First-principles data

## the gas-phase reaction Ir(EtCp)(cod) → Ir(EtCp) + cod, cod: 1,5-cyclooctadiene
r2SCAN-D4//PBE0-D3(BJ) results
remark: not checked against measurements
bond dissociation enthalpy at 298 K: 491.8 kJ/mol

## reaction NbH3Cp2(g) + 4 SiH3N(CH3)2(g) → NbSi2(s) + 2 cyclo[CH(SiH3)CHCHCHCH](g) + 4 CH3NCH2(g) + 13/2 H2(g)
optB88-vdW//rev-vdW-DF2 results
remark: this method missed its lab check, putting depositions too far uphill
electronic reaction energy: 5.43 eV
reaction free energy with each gas at 1 bar (200 °C): -0.13 eV
reaction free energy with each gas at 1 bar (300 °C): -1.10 eV
reaction free energy with each gas at 1 bar (400 °C): -2.09 eV

## monoclinic (P21/c) Hf0.5Zr0.5O2 with Si on 6.25% of the cation sites and uncompensated vacancies on 1.56% of the O sites, stress-free, one quasi-random Hf15Zr15Si2O63 cell
r²SCAN results
remark: not checked against measurements
shortest edge of the pseudocubic cell: 5.119 Å
middle edge of the pseudocubic cell: 5.133 Å
longest edge of the pseudocubic cell: 5.355 Å

## CH2OH(a) → HCHO(a) + H(a) on NiAl(110)-Al/Ni
rev-vdW-DF2 results
O-H distance in the transition state (breaking bond): 1.36 Å
magnitude of the transition state's imaginary frequency (rigid slab): 997 cm-1
net Bader charge on the adsorbate in the transition state: -0.91 e
zero-point correction to the forward barrier: -0.20 eV

## amorphous InGaZnO4 cooled from the melt at 3 K/ps, Ga atom (bonded to 5 O; 2.85 Å from the defect) at an O vacancy holding two H (charge +2; as one H on metal and a hydroxyl; the missing O was bonded to 1 In, 1 Ga and 2 Zn; nearest metals Ga at 1.9 Å, Zn at 2.1 Å, Zn at 2.5 Å, In at 2.6 Å and Ga at 3.5 Å)
r²SCAN results
remark: not checked against measurements; a learned potential made the glass; includes a lasting rearrangement of the glass; without the cell's charged background, about 0.2 eV higher per unit of positive charge; with the core hole its sign may differ
initial-state Ga 1s binding-energy shift (relative to its element's mean in the defect-free film): -0.16 eV
initial-state Ga 1s binding-energy shift (relative to the same atom without the defect): 0.45 eV

## gas-phase reaction Co(iPr-amd)2 → CoH(iPr-amd) + CH3CH(CH3)NC(CH3)NC(CH3)CH3, iPr-amd: N,N'-diisopropylacetamidinate
PBE0-D3(BJ) results
magnitude of the transition state's imaginary frequency: 441 cm-1
C-H distance in the transition state (breaking bond): 1.904 Å
Co-N distance in the transition state (breaking bond): 2.742 Å
Co-H distance in the transition state (forming bond): 1.631 Å

## bare RuO2 (110) substrate, surface O atom (bonded to 2 Ru; level with the surface's top heavy atom; one of 6 alike)
r2SCAN ΔSCF on r2SCAN+rVV10 geometries results
core-level O 1s binding energy (from the Fermi level, calibrated to one measured line): 528.42 eV
core-level O 1s binding-energy shift (relative to the substrate's own line): -0.95 eV
initial-state part of the O 1s shift (relative to the substrate's own line): -0.24 eV
final-state (screening) part of the O 1s shift (relative to the substrate's own line): -0.71 eV

## amorphous HfO2 with 6.7 OH per nm², reaction [C11H19O2]* + HfCp(NMe2)3 → NMe2* + [C11H19O2]Hf(C5H5)(NMe2)2* (HfCp(NMe2)3 = (cyclopentadienyl)tris(dimethylamido)hafnium) at a full inhibitor layer of 2,2,6,6-tetramethyl-3,5-heptanedione (enol) (bound by Hthd + OH* → C11H19O2* + H2O; 1.7 per nm²), less one molecule per cell,, 1.19 nm² cell, gas at 10 Pa
transition-state theory on optB88-vdW//r2SCAN+rVV10 results
remark: not checked against measurements; from a constrained structure, not a true saddle; one patch of a glass that a learned potential made; with estimated vibrations
log10 of the rate constant of the reaction from the adsorbed state in s⁻¹ (250 °C): -14.9

## nitrogen substituting for oxygen in amorphous gallium zinc oxide with Ga:Zn = 1:5, at an O site originally bonded to Ga at 1.82 Å, Zn at 1.96 Å, Zn at 2.02 Å, Zn at 2.38 Å
HISS results
remark: a learned potential made the glass; not checked against measurements, and a related check on crystals missed; one site in one model
reaction energy of filling the O vacancy (negative if favourable) (from ½N2, charge 0 when empty and -1 when filled, Fermi level at the conduction band minimum): -0.42 eV
reaction energy of filling the O vacancy (negative if favourable) (from ½N2, charge +2 when empty and -1 when filled, Fermi level at the conduction band minimum): -2.65 eV

## ferroelectric LiTaO3 (#161), La(Ta) center
HSE results
remark: less sure for a partly filled d or f shell; the host's gap is unsure
transition level above valence band (+4/+2): 1.25 eV
transition level below conduction band (+4/+2): 4.24 eV
transition level above valence band (+2/-2): 1.50 eV
transition level below conduction band (+2/-2): 3.99 eV

## dissociative electron attachment to gas-phase SiBr4 yielding SiBr3⁻ + Br
B2GP-PLYP-D3(BJ)//ωB97X-D3(BJ) results
remark: not checked against measurements
thermochemical threshold energy at 0 K: 0.67 eV

## clean (0001) surface of ruthenium, reaction RuO4 → RuO4* (between the inhibitors) at a full inhibitor layer of CF3COOH (bound by CF3COOH → C2O2F3* + ½ H2; 6.3 per nm²), less one molecule per cell,, 1.57 nm² cell, gas at 10 Pa
transition-state theory on rev-vdW-DF2//r2SCAN+rVV10 results
remark: not checked against measurements; from a constrained structure, not a true saddle; the inhibitors move aside, over an unknown barrier; the top may be a constrained point on the way into the layer; with estimated vibrations
log10 of the rate constant of the reaction from the adsorbed state in s⁻¹ (250 °C): 1.4

## single Pt_Si defect 3.1 Å beneath the Si-terminated PtSi(011) surface, axes b < a < c
r2SCAN+rVV10 on rescaled rev-vdW-DF2 geometries results
remark: the same calculation in rev-vdW-DF2 missed its lab check on pure metals
substitution energy (Pt taken from solid Pt, Si returned to solid Si): 1.28 eV
segregation energy (from the like site 5.1 Å deep, negative if this site is favored): 0.10 eV

## thermal ALD growth of Rh on the Rh(111) surface by alternating pulses of (η5-C5H4Et)Rh(CO)2 and HCOOH, doses: 10 Pa for 2 s then 100 Pa for 10 s, with 5 s purges
a mean-field microkinetic model on optB88-vdW//rev-vdW-DF2 (worse than guessing on published processes) results
remark: this model missed its lab check; the model has no sink for the precursor's carbon, so any that stays limits growth; no growth of Rh, with solid C favoured; that may be false, as this functional puts deposition too far uphill; not yet steady
net Rh growth per cycle (100 °C): 0.034 atoms/nm²
net Rh growth per cycle (200 °C): 0.048 atoms/nm²

## single Ir adatom at an A-type step on Ir(111) with Sn in every other edge site
transition-state theory on RPBE with r2SCAN+rVV10's prefactor results
remark: the same calculation in r2SCAN+rVV10 missed its lab check on barriers; the adatom is metastable, as it's lower once it enters or rearranges the surface; the added element's arrangement is assumed
rate per path of hopping along the step's foot (25 °C): 1.5e-06 s⁻¹
rate per path of hopping along the step's foot (100 °C): 0.0075 s⁻¹
rate per path of hopping along the step's foot (250 °C): 130 s⁻¹
rate per path of hopping along the step's foot (400 °C): 28000 s⁻¹

## gaseous MoCl3(PMe3)⁺, triplet, cation of: trichloro(trimethylphosphine)molybdenum
B2GP-PLYP-D3(BJ)//ωB97X-D3(BJ) results
remark: the singlet is spin-contaminated, so the true gap is probably about twice this
electronic energy of the singlet relative to the triplet: 0.35 eV